First-principles data

amorphous InGaZnO₄ cooled from the melt at 270 K/ps, Ga atom (bonded to 4 O; 2.19 Å from the defect) at interstitial H (charge -1; as a hydroxyl; nearest metals Ga at 2.2 Å, In at 2.6 Å, In at 2.6 Å, Zn at 2.9 Å and In at 3.4 Å) / r2SCAN (remark: not checked against measurements; a learned potential made the glass; it may ionize in a larger cell; metals trap two of the electrons, and in HSE06 such forms are almost never as stable as charge +1; without the cell's charged background, about 0.2 eV higher per unit of positive charge; with the core hole its sign may differ) / initial-state gallium 1s core-electron binding energy minus its mean value in the film without defects: -0.21 eV / initial-state gallium 1s core-electron binding energy minus that of the same atom without the defect: -0.17 eV
amorphous form of Ga₂O₃, Ga atom (bonded to 4 O; 2.84 Å from the defect) at an O vacancy holding one H (charge -1; as H on metal; the missing O was bonded to 3 Ga; nearest metals Ga at 1.1 Å, Ga at 1.6 Å, Ga at 2.5 Å, Ga at 3.1 Å and Ga at 3.4 Å) / r2SCAN (remark: not checked against measurements; a learned potential made the glass; metals trap two of the electrons, and in HSE06 such forms are almost never as stable as charge +1; without the cell's charged background, about 0.2 eV higher per unit of positive charge; with the core hole its sign may differ) / initial-state gallium 1s core-electron binding energy minus its mean value in the film without defects: 0.17 eV / initial-state gallium 1s core-electron binding energy minus that of the same atom without the defect: 0.04 eV